{"formula": "bare TiN(100)", "case": "ordered monolayer of the carboxylic acid C12H24O3 (R-COOH → RCOO* + ½ H2, R = 11-hydroxyundecyl), 3.2 molecules per nm², 2 per cell", "xc": "rev-vdW-DF2", "remark": "this kind of calculation missed its lab check", "monolayer thickness (from the uncoated surface's top atom to the molecules', not counting H) [Å]": 11.2}